Calculated properties

BiSbSSeTe [Pm] by rev-vdW-DF2 => average volume per atom 29.3 Å3/atom
ScNbFeSiGe [Cm] by HSE => mean density of states in a window of roughly ±0.4 eV centred on E_F 0.487 states/eV per atom
orthorhombic PdNiTi2Hf2 [No. 31] by GGA-PBEsol => mean density of states in a window of roughly ±0.4 eV centred on E_F 1.059 states/eV per atom, HfTiNi–HfTiPd mixing energy (Pnma endmembers as reference) 6.865 meV per atom
1T-HfSe2 [No. 164] by GGA-PBEsol => calculated largest E_g near the Fermi energy 0.543 eV, calculated electronic gap between occupied and empty levels 0.543 eV [measured: band gap = 1.13 eV (n-type)]
monoclinic Cu2RbFrTe2 [No. 8], (010) slab, slab thickness = 6.5 Å by GGA-PBEsol => conduction band minimum below the vacuum level 2.35 eV
MoNi4 [I4/m], (100) surface, 8.5 Å film by DFT-LDA => vacuum work function 4.99 eV
Ba8SbAs3H4 [I4mm] by RS-DDH => calculated bandgap energy 1.24 eV
monoclinic SnCuAuAg [No. 11], (010) slab, slab thickness = 9.0 Å by r²SCAN => calculated bandgap energy 0.00 eV
rhombohedral Sb2Se2Te [No. 160], Fe dopant on a Sb site (next to 3 Se and 3 Te), 1/14 substitution by mBEEF => net spin magnetization integrated over the cell 5.001 μ_B, maximum spin magnetic moment on a single atom 3.652 μ_B
UOSe [P4/nmm], (100) surface, 3.8 Å film by MS0 (remark: doubtful: it includes the strain energy of another functional's geometry) => surface energy γ 0.26 J/m²
cubic In7Pd3 [No. 229], Ta dopant on an In site (7-fold site), 1/28 substitution by HSE => substitution energy E_sub 2.42 eV
hexagonal AlZr4C2Sb [No. 187], neutral Sb vacancy, 32-atom simulation cell, with respect to the elemental phases by GGA-PBEsol => defect formation energy 2.10 eV